[DFT (PBEsol)] Ta₃Nb₃Ir₂ (#25): theoretical bandgap = 0.0 eV
[HSE06 hybrid DFT] MnFeInGa (Pmmm), -3% biaxial strain in the (010) plane: near-Fermi-level density of states (DOS, window half-width ≈ 0.2 eV) = 0.263 states/eV per atom, spin polarization ratio near the Fermi energy = 7.43 %, maximum local spin moment = 4.139 Bohr magnetons, E_strained − E_unstrained = 20.77 meV atom⁻¹, mean in-plane normal stress in the tension-positive convention = -7.196 GPa
[DFT (PBEsol)] Cu₂MgSnSSe₃ (#8), constrained to the Cu₂CdSnSSe₃ lattice (remark: without LO-TO splitting): top zone-centre optical mode = 319 cm⁻¹
[r2SCAN+D3(BJ)] InSb₃SSe₅ (#8): hole effective mass (harmonic mean over directions) = 0.419 m_e, maximum phonon frequency at Γ (simulation cell) = 225.6 cm⁻¹
[HSE06 hybrid DFT] Ba₂CaB₂Se₄S₂ (#2): theoretical bandgap = 2.7 eV
[optB88-vdW] TaPd₃ (#194): near-Fermi-level density of states (DOS, window half-width ≈ 0.2 eV) = 0.495 states/eV per atom
[HSE06 hybrid DFT] BeZn₃Cd₂S₄Se₂ (#1): atomic volume = 21 Å3/atom
[PET-OMat-S (machine-learned potential)] BaCaZnMg (#216): E_f = -0.1 eV per atom
[DFT (PBEsol)] Ca₂La₄Pb₂ON (#139): near-Fermi-level density of states (DOS, window half-width ≈ 0.2 eV) = 0.658 states/eV per atom, GH = 40.77 GPa, aggregate Young's modulus Y (VRH) = 102.0 GPa, single-crystal elastic constant C11 = 114.6 GPa, single-crystal elastic constant C12 = 59.10 GPa, single-crystal elastic constant C13 = 41.39 GPa
[HSE06 hybrid DFT] KRhF₆ (#148) (remark: without LO-TO splitting): top zone-centre optical mode = 657 cm⁻¹
[r2SCAN meta-GGA] BaLa2Hg3 (P4/mmm) (remark: without LO-TO splitting): top zone-centre optical mode = 89 cm⁻¹
[DFT (PBEsol)] AgTlSe₂ (#166), +2.4% (112̄0) biaxial strain: lowest Γ-point phonon frequency excluding acoustic modes (imaginary reported as negative) = 56.24 cm⁻¹
[DFT (PBEsol)] RbSnAs (P3m1): atomic volume = 33 Å3/atom
[DFT (PBEsol)] Li2AlGaS3Se (P1): average electron effective mass = 0.37 m_e
[r2SCAN meta-GGA] Ti₂NbN₃ (#139): theoretical bandgap = 0.0 eV
[r2SCAN meta-GGA] GaAl₃N₃As (#8), at a pressure of 2 GPa: lowest Γ-point phonon frequency excluding acoustic modes (imaginary reported as negative) = 111.3 cm⁻¹
[r2SCAN+SOC] B2 NiMn (Pm-3m), +1.5% uniaxial strain along [001]: magnetization M = 2.4 μB/atom
[HSE06 hybrid DFT] TaP2 (P6/mmm): atomic volume = 14 Å3/atom
[r2SCAN meta-GGA] Cu4Zn2Sn2Se7S (P1) (remark: without LO-TO splitting): top zone-centre optical mode = 307 cm⁻¹
[CHGNet 0.3.0+D3(BJ) (machine-learned potential)] HfVI6 (C2/m), +0.75% biaxial strain in the (0001) plane: atomic volume = 34 Å3/atom
[DFT (PBEsol)] Y₂PtCu (#225): theoretical bandgap = 0.0 eV
[r2SCAN+rVV10] SnTi₂S₆ (#12): average distance from the S site to its 3 nearest neighbors = 2.478 Å
[PET-OMat-S (machine-learned potential)] Sr₂IrRuFe₂Pb₄ (#21): E_f = 0.2 eV per atom
[PET-MAD-S 1.6 (machine-learned potential)] Ga₂Al₄P₃N₃ (#156): single-crystal elastic constant C44 = 60.36 GPa, polycrystalline Poisson's ratio ν (Hill average) = 0.269, estimated Vickers hardness (empirical correlation) = 10.18 GPa, polycrystalline longitudinal sound velocity = 7.776 km/s, S-wave velocity of the polycrystalline material = 4.369 km/s, Debye temperature ΘD from the average sound velocity = 587.1 K